Simulation summary

Task: estimate the r2SCAN result for orthorhombic Cu3 Mn1 Rb6 S8 Se4 Ta2 [Fddd].
Answer: shear modulus G 10 GPa and Young's modulus 25 GPa

Q: What does r2SCAN+rVV10 give for orthorhombic hafnium disulphide [Pnma]?
A: The shear modulus G is 30 GPa and the Young's modulus is 73 GPa.

Q: What does r2SCAN give for cubic Co3 Ir1 Mn2 Si2 [Pn-3m]?
A: The shear modulus G is 101 GPa and the Young's modulus is 266 GPa.

Q: What does r2SCAN+rVV10 give for triclinic Mg20 Sb13 [P-1]?
A: The shear modulus G is 16 GPa and the Young's modulus is 43 GPa.

Q: What does r2SCAN give for monoclinic Li3 Nb1 S8 Zn4 [P2]?
A: The shear modulus G is 22 GPa and the Young's modulus is 56 GPa.

Task: estimate the r2SCAN result for tetragonal Ba6 Ca1 Ni2 O18 W3 [I4/m].
Answer: shear modulus G 71 GPa and Young's modulus 181 GPa

Task: estimate the r2SCAN+rVV10 result for orthorhombic silicon monoselenide [Cmcm].
Answer: shear modulus G 20 GPa and Young's modulus 51 GPa

Task: estimate the r2SCAN result for tetragonal Cd1 Mn1 Ni2 Sb2 [I-42d].
Answer: shear modulus G 43 GPa and Young's modulus 112 GPa

Task: estimate the r2SCAN+rVV10 result for trigonal Ge1 O7 S1 Se1 [P-3].
Answer: shear modulus G 32 GPa and Young's modulus 76 GPa

Q: What does PBEsol give for CaHf4Mo4Sn3B12 [P-3m1]?
A: The shear modulus G is 89 GPa and the Young's modulus is 216 GPa.

Task: estimate the r2SCAN+rVV10 result for orthorhombic O5 Ta1 V1 [Pnma].
Answer: shear modulus G 45 GPa and Young's modulus 121 GPa

Q: What does r2SCAN+rVV10 give for NaV2Mo2O8(AsO4) [P-1]?
A: The shear modulus G is 32 GPa and the Young's modulus is 70 GPa.

Q: What does r2SCAN give for triclinic Ag1 F6 Sn1 [P-1]?
A: The shear modulus G is 14 GPa and the Young's modulus is 35 GPa.

Q: What does r2SCAN give for cubic ordered NiIn0.5Al0.5 [Fm-3m]?
A: The shear modulus G is 48 GPa and the Young's modulus is 130 GPa.

Task: estimate the PBEsol result for tetragonal Au2 Ir2 K1 Os2 Sc3 Zr2 [P4/mmm].
Answer: shear modulus G 44 GPa and Young's modulus 115 GPa

Q: What does r2SCAN+rVV10 give for tetragonal Ag14 Te1 [P4/nmm]?
A: The shear modulus G is 24 GPa and the Young's modulus is 67 GPa.

Task: estimate the r2SCAN result for pyrochlore cadmium pyroantimonate.
Answer: shear modulus G 94 GPa and Young's modulus 240 GPa

Q: What does r2SCAN give for monoclinic Ge1 Pd3 Sn2 [P2_1/c]?
A: The shear modulus G is 37 GPa and the Young's modulus is 101 GPa.

Q: What does r2SCAN give for orthorhombic Cu4 Ni1 Zn1 [Cmmm]?
A: The shear modulus G is 61 GPa and the Young's modulus is 164 GPa.

Task: estimate the r2SCAN result for hexagonal Au2 In2 Sn1 [P6_3/mmc].
Answer: shear modulus G 21 GPa and Young's modulus 59 GPa

Q: What does r2SCAN+U give for trigonal Mn1 Ni5 O6 [P3_112]?
A: The shear modulus G is 100 GPa and the Young's modulus is 257 GPa.

Task: estimate the r2SCAN+rVV10 result for monoclinic Br2 Cl2 Hg2 Zn1 [C2].
Answer: shear modulus G 8 GPa and Young's modulus 21 GPa

Q: What does r2SCAN give for tetragonal Cu2 Ge1 Mg1 Te4 [I-4]?
A: The shear modulus G is 22 GPa and the Young's modulus is 56 GPa.

Task: estimate the r2SCAN+rVV10 result for tetragonal Cl8 Na7 Tl1 [P4/mmm].
Answer: shear modulus G 15 GPa and Young's modulus 38 GPa

Task: estimate the r2SCAN result for hexagonal Ge5 La3 [P-62c].
Answer: shear modulus G 49 GPa and Young's modulus 120 GPa

Q: What does r2SCAN give for Ca2PdAu [Fm-3m]?
A: The shear modulus G is 24 GPa and the Young's modulus is 63 GPa.

Task: estimate the r2SCAN result for trigonal Ba1 H1 O2 Y1 [P3_221].
Answer: shear modulus G 45 GPa and Young's modulus 115 GPa

Q: What does r2SCAN+rVV10 give for orthorhombic N2 Po1 Zr2 [Pnma]?
A: The shear modulus G is 34 GPa and the Young's modulus is 91 GPa.

Q: What does r2SCAN give for tetragonal K2 Ni1 Se4 Sn1 [I4/mcm]?
A: The shear modulus G is 13 GPa and the Young's modulus is 34 GPa.

Task: estimate the r2SCAN result for tetragonal Ag2 La2 Ni1 [I4/mmm].
Answer: shear modulus G 17 GPa and Young's modulus 46 GPa

Q: What does r2SCAN+rVV10 give for trigonal Cs4 Hf5 O12 [P-3m1]?
A: The shear modulus G is 42 GPa and the Young's modulus is 109 GPa.

Task: estimate the r2SCAN result for cubic ruthenium(VIII) oxide [I-43m].
Answer: shear modulus G 3 GPa and Young's modulus 9 GPa